First-principles data

Calculations on HgZnS2 (P6_3mc) with PBEsol yield a volume of 22.1 Å³ per atom. Calculations on BaHg2Si2S7 (Pc) with PW91 yield a computed smallest direct gap of 2.151 eV. Calculations on ilmenite-type MnGeO3 with r²SCAN yield a lattice constant a of 5.017 Å, a lattice constant c of 14.37 Å, a density of 5.585 g/cm³, a mean distance to the nearest neighbour of 1.919 Å, a shortest distance from Mn to its first shell of neighbours of 2.085 Å and a longest distance from Mn to its first shell of neighbours of 2.326 Å. In the lab, it shows a = 5.013 Å (ilmenite, high-pressure phase). In the lab, MnGeO3 (orthopyroxene (enstatite type), Pbca) shows a density of 4.777 g/cm³ (X-ray lattice constants). With PBEsol, we obtain for YAlO3 (R32) a mean electron mass of 0.48 electron masses. With PBEsol, we obtain for WSO6 (P4mm) a density of 5.410 g/cm³, a mean distance to the nearest neighbour of 1.607 Å, a lattice constant a of 4.849 Å and a mean distance from the S site to its 5 nearest neighbours of 1.582 Å. With r²SCAN, we obtain for Ba2SrTi3O9 (Cm) (ε_biax = +1% in the (001) plane) a longest distance from Sr to its first shell of neighbours of 2.982 Å. With rev-vdW-DF2, we obtain for PbSiCSn (R3m) (at p = 4.5 GPa) a density of states within about 0.2 eV of the Fermi level of 0.311 states/eV per atom. Calculations on SnSi2Ge3 (Imm2) with GFN1-xTB (tight binding) yield a shear modulus (Hill average) of 33.68 GPa and a Young's modulus (Hill average) of 87.86 GPa. With PBE, we obtain for HfZrGeSiS8 (I-4) a density of 4.499 g/cm³, a mean distance to the nearest neighbour of 2.289 Å, a lattice constant a of 5.911 Å, a lattice constant c of 13.24 Å and a mean distance from the S site to its first shell of neighbours of 2.228 Å. Calculations on 21R-SiC (uniaxially strained by -0.75% along [0001]) with PBE+D3 yield a computed smallest direct gap of 3.175 eV. In experiments on unstrained SiC (cubic, F-43m), the smallest direct gap is 6.0 eV (300 K). With r²SCAN, we obtain for AlIn3As4 (P-43m) (same cell size and shape as AlGa3As4) a mean distance to the nearest neighbour of 2.398 Å and a mean distance from the In site to its 4 nearest neighbours of 2.496 Å. Calculations on TaHfN (P4/nmm) with MACE-MPA-0 (machine-learned potential) (remark: without LO-TO splitting) yield a top optical phonon of 414 cm⁻¹. Calculations on an isolated sheet of Ga2SeS with r²SCAN (remark: doubtful) yield an electron affinity of 3.74 eV. Calculations on GaAl6N7 (R3m) (ε_biax = -3% in the (0001) plane) with PET-OMAD-S+D3(BJ) (machine-learned potential) yield a volume of 9.9 Å³ per atom. Calculations on TiSnS4 (P-3m1) with PBE yield a computed smallest direct gap of 0.467 eV. With PBEsol, we obtain for FePtNi6 (P4/mmm) (+3% biaxial strain in the (001) plane) a strain normal to the (001) plane of -3.736 %. Calculations on Mn4CdO8 (C2/m) with PBE yield a volume of 12.5 Å³ per atom. Calculations on MnGaS2I (P2/m) with PBE yield a net moment of 0.00 μB per atom. Calculations on W5Mo3 (P2) (+3.38% shear strain between [001] and [010]) with SevenNet-0 (machine-learned potential) yield an energy relative to the unstrained cell of 1.168 meV/atom and a shear stress of 0.717 GPa. Calculations on hexagonal HgO with GW (G0W0 from PBE) yield a computed band gap of 2.23 eV. Experimentally, HgO (montroydite, Pnma) has a band gap of 1.9 eV. Calculations on GaAl4P5 (R3m) with TPSS (remark: doubtful: it includes the strain energy of another functional's geometry) yield an energy of formation of -0.60 eV per atom. Calculations on SiGe (Pmma) (at p = 6 GPa) with PBEsol yield a volume of 20.1 Å³ per atom. Calculations on an isolated sheet of WMoSe4 with PBEsol (remark: doubtful: the gap is so narrow that the bands may be crossed or inverted) yield a computed smallest direct gap of 0.076 eV. With PBE, we obtain for Cr3Fe3Ge2 (P-6m2) a net moment of 0.74 μB per atom. Calculations on rutile-type SiO2 (uniaxially strained by +1.5% along [110]) with BKS (force field) yield an energy relative to the unstrained cell of 3.202 meV/atom and a uniaxial stress, positive in tension of 8.789 GPa. With HSEsol, we obtain for Al3Sb2As (P3m1) a computed smallest direct gap of 1.103 eV. With r²SCAN, we obtain for WS3 (P6/mmm) (at p = 3 GPa) a density of states within about 0.4 eV of the Fermi level of 0.467 states/eV per atom. Calculations on MgGa2O4 (R3m) with PBE yield an energy relative to the Fd-3m structure of 13.63 meV/atom. Calculations on WNbO4 (Cmmm) with PBEsol yield a volume of 11.3 Å³ per atom. With PET-OMat-S (machine-learned potential), we obtain for ScGeSbTe4 (F222) (F222-type ordering) a volume of 30.8 Å³ per atom. Calculations on MgCr4Te8 (R-3m) with MACE-MPA-0 (machine-learned potential) (remark: without LO-TO splitting) yield a top optical phonon of 216 cm⁻¹. Calculations on Li2BiSbS4 (Pmma) with r²SCAN yield a volume of 20.7 Å³ per atom.